compound; symmetry; case; theory; remark; result
beta-silicon nitride; #176; O_N-Hf_Si associate, charge 0, spin 1/2, on the N site with 3 Si at a mean 1.73 Å, about Cs symmetry, nucleus: Si with 4 N at 1.68 to 1.76 Å, 2.95 Å from the atom with the most spin, mean of 2 alike; r²SCAN on HSE06 geometries; this charge is never the stable one; Voronoi spin population of the atom 0.073 electrons
third transition state in the aqueous cleavage of the Ge-Ge bond of Ge(OH)F2-GeH3 (a cluster model of germanium) by OH⁻; -; "3 further explicit waters, etchant at 1 mol/L, associative path; at this point: H transfer"; ωB97M-V/SMD//B3LYP-D4; -; "IAO atomic charge at the Ge centre 1.85 e; IAO charge on the leaving Ge -0.13 e"
alpha-alumina; #167; Mg_Al-Ge_Al associate, charge +1, spin 1/2, about C1 symmetry, nucleus: Al with 6 O at 1.79 to 2.22 Å, 2.22 Å from the atom with the most spin; r²SCAN on HSE06 geometries; "HSE06, which gave the structure, may spread the hole too far; the isotropic part lacks core polarization"; "isotropic ²⁷Al HFCC -14.2 MHz; ²⁷Al anisotropic hyperfine constant b (A∥ = a + 2b) 0.89 MHz"
Hf2Si2O5N2 glass; -; reaction Si-O + H2 → Si-H + H-O of one molecule with one Si-O bond, at one 1.59 Å bond picked as typical, with the attacked Si bonded to 2 O and 2 N, and the leaving O to 1 Si and 1 Hf at an angle of 171° to the bond; r²SCAN+rVV10; a learned potential made the glass; "theoretical band gap Eg at Γ of the pristine host (no molecule present) 3.14 eV; theoretical Eg(Γ) of the cell in the reactant complex 3.14 eV"